Calculated properties

At the r2SCAN level, the TaMo<sub>6</sub>(11-20) surface (R-3) (5.9 Å thick film) shows a vacuum work function of 4.24 eV.

At the PBEsol level, TiTa3Co8 (P-4m2) shows a N(E) within ~0.4 eV of E<sub>F</sub> of 1.399 states/eV per atom, a degree of spin polarisation around E<sub>F</sub> of -11.29 % and a max. atomic spin moment m<sub>s</sub> of 0.349 μ_B.

According to PBEsol, the (11-20) surface of FrOsF6 (R-3) (4.0 Å film) has a CBM depth below vacuum of 5.12 eV.

According to PBEsol+DMFT, ZrTaNbN (P4/nmm) has a long-time d-shell moment in the paramagnet (maximum over sites) of 0.064 μ_B, a largest unscreened (instantaneous) d-shell local moment of 1.722 μ_B and a quasiparticle mass enhancement factor m*/m<sub>b</sub> of 1.031.

According to LDA, the tin(II) bromide(10-11) surface (P6<sub>3</sub>/m) (8.1 Å thick film) has an IP of 6.56 eV.

According to r2SCAN, the (110) surface of TiRh5Ga4 (P4/mmm) (4.2 Å film) has a surface formation energy of 1.70 J/m2.

According to HSE06, Ca2RhPd3Ge4 (P-4m2) has a second-order elastic constant C<sub>33</sub> of 160.5 GPa, a second-order elastic constant C<sub>44</sub> of 43.62 GPa and a Hill-averaged Poisson ratio of 0.327.

According to PBEsol+DMFT, Sb incorporated on the Si sublattice (SbSi) in CsCl-type iron monosilicide (site fraction 1/16) has a long-time d-shell moment in the paramagnet (maximum over sites) of 0.228 μ_B and a largest unscreened (instantaneous) d-shell local moment of 1.582 μ_B.

At the r2SCAN level, a neutral Ba vacancy defect (VBa) in BaRhCu<sub>2</sub> (R3m) (simulation box of 32 atoms) shows a largest displacement of a host atom of 0.448 Å.

At the HSE06 level, a neutral Hf interstitial in HfPt2O6 (P-31m) (27-atom cell) shows a calculated highest occupied to lowest unoccupied eigenvalue gap of 0.937 eV.

At the HSE06 level, the InGaAs<sub>2</sub>(11-20) surface (R-3m) (9.6 Å thick film) shows a N(E) within ~0.2 eV of E<sub>F</sub> of 0.128 states/eV per atom.

At the HSE06 level, a neutral Fe vacancy (site 1 of 2) in Tl2Fe3S4 (C2/m) (36-atom cell) shows a N(E) within ~0.4 eV of E<sub>F</sub> of 0.072 states/eV per atom, a degree of spin polarisation around E<sub>F</sub> of -11.43 %, a total spin moment m<sub>s</sub> of the cell of 45.94 μ_B and a max. atomic spin moment m<sub>s</sub> of 3.598 μ_B.

At the HSE06 level, Sn<sub>4</sub>SeTe<sub>3</sub> (P2/c) (remark: doubtful: the cell's symmetry or starting geometry may have kept it from a lower structure) shows a calculated highest occupied to lowest unoccupied eigenvalue gap of 0.041 eV.

At the MEAM (force field) level, Pd<sub>3</sub>Ni<sub>7</sub> (C2/m) shows an average volume per atom of 12.3 Å^3/atom.

According to HSE06, C incorporated on the B sublattice (CB) in Mg<sub>2</sub>TiIr<sub>5</sub>B<sub>2</sub> (P4/mbm) (site fraction 1/8) (remark: doubtful) has a substitution energy E<sub>sub</sub> of 2.34 eV.

At the PBEsol level, a neutral Zr vacancy defect (VZr) (8-fold site) in Zr<sub>5</sub>Sn<sub>3</sub>N (P6<sub>3</sub>/mcm) (relative to the pure elements, supercell of 36 atoms) shows a defect formation energy of 2.00 eV.